Simulation summary

According to HSE06, Al occupying a lattice site of Si with additional H near the interface between a film of SiO$_{2}$ and its Si(001) substrate (Si side of interface 1, d = 3.6 Å) (remark: one site in one model; not checked against measurements) has a binding energy E$_{b}$ (> 0 if bound) with respect to the H interstitial 7.1 Å deep in Si, for E$_{F}$ at the Si VBM of 1.10 eV, an E$_{bind}$ w.r.t. interstitial H lying 7.1 Å into the Si (mid-gap Fermi energy in Si, positive for exothermic binding) of 1.22 eV and a hydrogen binding energy relative to its interstitial position 7.1 Å into the silicon (Fermi energy at the conduction-band minimum of Si, positive if favourable) of 0.56 eV.